{"formula": "LiSr2CN2I3", "sg": "Fd-3m", "xc": "DFT (r2SCAN)", "Bader volume averaged over Li sites [Å3]": 4.0, "Bader volume averaged over Sr sites [Å3]": 19.3, "Bader volume averaged over C sites [Å3]": 6.5, "Bader volume averaged over N sites [Å3]": 18.0, "Bader volume averaged over I sites [Å3]": 46.6}
{"formula": "Ir3BaSi2", "sg": "P6/mmm", "xc": "DFT (r2SCAN)", "Bader volume averaged over Ba sites [Å3]": 21.5, "Bader volume averaged over Ir sites [Å3]": 20.8, "Bader volume averaged over Si sites [Å3]": 10.4}
{"formula": "TiP4O12", "sg": "C2/c", "xc": "DFT (r2SCAN)", "Bader volume averaged over Ti sites [Å3]": 6.9, "Bader volume averaged over P sites [Å3]": 2.9, "Bader volume averaged over O sites [Å3]": 16.0}
{"formula": "AgMn2InSe4", "sg": "I-42m", "xc": "r2SCAN+rVV10", "Bader volume averaged over Ag sites [Å3]": 23.4, "Bader volume averaged over Mn sites [Å3]": 15.3, "Bader volume averaged over In sites [Å3]": 20.7, "Bader volume averaged over Se sites [Å3]": 33.2}
{"formula": "TiCu2Rb2S4", "sg": "P4_2/mcm", "xc": "DFT (r2SCAN)", "Bader volume averaged over Rb sites [Å3]": 26.4, "Bader volume averaged over Cu sites [Å3]": 14.2, "Bader volume averaged over Ti sites [Å3]": 9.6, "Bader volume averaged over S sites [Å3]": 29.2}
{"formula": "Bi4Zn2Ba3", "sg": "C2/m", "xc": "r2SCAN+rVV10", "Bader volume averaged over Ba sites [Å3]": 29.7, "Bader volume averaged over Zn sites [Å3]": 20.6, "Bader volume averaged over Bi sites [Å3]": 45.9}
{"formula": "FeCuLaCaO6", "sg": "Pc", "xc": "r2SCAN+U", "Bader volume averaged over Ca sites [Å3]": 11.5, "Bader volume averaged over La sites [Å3]": 16.9, "Bader volume averaged over Cu sites [Å3]": 7.7, "Bader volume averaged over Fe sites [Å3]": 6.5, "Bader volume averaged over O sites [Å3]": 11.7}
{"formula": "ZnAu3Pd", "sg": "P-1", "xc": "DFT (r2SCAN)", "Bader volume averaged over Pd sites [Å3]": 15.8, "Bader volume averaged over Au sites [Å3]": 18.1, "Bader volume averaged over Zn sites [Å3]": 11.3}
{"formula": "VCd2Tl3F9", "sg": "P-3m1", "xc": "r2SCAN+U", "Bader volume averaged over Tl sites [Å3]": 27.3, "Bader volume averaged over Cd sites [Å3]": 13.4, "Bader volume averaged over V sites [Å3]": 10.0, "Bader volume averaged over F sites [Å3]": 13.9}
{"formula": "PtRh5Fe6", "sg": "P2/m", "xc": "DFT (r2SCAN)", "Bader volume averaged over Fe sites [Å3]": 10.2, "Bader volume averaged over Rh sites [Å3]": 16.4, "Bader volume averaged over Pt sites [Å3]": 18.7}
{"formula": "C8H11ClOPtS", "sg": "P-1", "xc": "r2SCAN+rVV10", "Bader volume averaged over Pt sites [Å3]": 23.1, "Bader volume averaged over H sites [Å3]": 6.3, "Bader volume averaged over C sites [Å3]": 11.4, "Bader volume averaged over O sites [Å3]": 19.9, "Bader volume averaged over S sites [Å3]": 10.1, "Bader volume averaged over Cl sites [Å3]": 27.5}
{"formula": "InAsSe", "sg": "Pnma", "xc": "r2SCAN+rVV10", "Bader volume averaged over In sites [Å3]": 20.7, "Bader volume averaged over As sites [Å3]": 27.4, "Bader volume averaged over Se sites [Å3]": 32.1}